hybrid DFT (HSE06) predicts that the neutral point defect Ti_Ta in Ti5TaIr2 (space group P-4m2, No. 115) (32 atoms per supercell, pure elements as reference) (remark: doubtful: it includes the strain energy of another functional's geometry) has a ΔE_f of 0.04 eV.